Computed values

DFT-r2SCAN gives a (101)-oriented surface of MnAu (space group P4/mmm, No. 123) an E_surf of 1.21 J m⁻².
DFT-r2SCAN gives a (20-21)-oriented surface of LaNi4Cu (space group P-6m2, No. 187) an E_surf of 1.77 J m⁻².
DFT-r2SCAN predicts that a (130)-oriented surface of Y2Rh3Ga5 (space group Ibam, No. 72) has an E_surf of 1.56 J m⁻².
r²SCAN+rVV10 predicts that the (211) surface of La3TiO (space group Pm-3m) has an E_surf of 1.15 J m⁻².